| Compound | Space group | Case | Method | Result |
|---|---|---|---|---|
| Ca₂SeH₂ | #139 | - | LDA | formation energy -1.35 eV per atom |
| HfRh2Co | P4/mmm | - | SCAN | computed energy band gap 0.00 eV |
| Co3Ga2Al | P4/mmm | - | GGA-PBEsol | atomic volume 11.4 Å³ per atom |
| ordered NiSn₁.₂₅Ge₀.₇₅ | #215 | uniaxially strained by +0.8% along [001] | PET-OMat-S (machine-learned potential) | lowest zone-center optical phonon frequency (negative if imaginary) 35.89 cm^-1 |
| osmium palladium arsenide OsPdAs | #216 | - | r2SCAN+SOC | electronic density of states near the Fermi level (within about 0.2 eV) 0.433 states/eV per atom; ⟨vF⟩ 6.788 10⁵ m/s |
| In₂Al₃As₃Bi₂ | #160 | - | MN15-L | electronic density of states near the Fermi level (within about 0.2 eV) 0.131 states/eV per atom |
| titanium disulfide (TiS₂) | #186 | ε_biax = +0.8% in the (0001) plane | r2SCAN+D3(BJ) | strain energy 1.350 meV atom⁻¹; mean in-plane normal stress in the tension-positive convention 1.408 GPa |
| cadmium aluminum chloride CdAlCl₄ | #2 | - | r2SCAN+rVV10 | computed energy band gap 3.33 eV |
| ordered Ba₀.₅Ca₀.₅Te | #123 | - | r²SCAN | lowest zone-center optical phonon frequency (negative if imaginary) 44.11 cm^-1 |
| Sr2TeF2 | I4/mmm | - | MS2 | computed smallest direct gap 2.962 eV |
| In5AlP2As4 | R3 | - | GGA-PBEsol | effective mass of electrons 0.03 mₑ |
| calcium palladium nickel phosphide CaPdNiP₂ | #119 | uniaxially strained by +2.4% along [001] | r²SCAN | atomic volume 15.6 Å³ per atom |